Simulation summary

* gaseous COBr2⁺, doublet, in loosely held pieces, cation of: carbonyl bromide: ωB97X-D3(BJ) charge on the C atom from Hirshfeld population analysis (HPA) 0.34 e, charge on the O atom from Hirshfeld population analysis (HPA) 0.06 e, Hirshfeld q_min(Br) 0.08 e, highest q_Hirshfeld among the Br atoms 0.51 e, C Hirshfeld spin population 0.00, O Hirshfeld spin population 0.00
* gaseous CHClI2⁺, doublet, rearranged, cation of: chlorodiiodomethane: ωB97X-D3(BJ) charge on the C atom from Hirshfeld population analysis (HPA) -0.04 e, charge on the H atom from Hirshfeld population analysis (HPA) 0.10 e, charge on the Cl atom from Hirshfeld population analysis (HPA) 0.10 e, partial charge per I atom (Hirshfeld) 0.42 e, C Hirshfeld spin population 0.02, H Hirshfeld spin population 0.00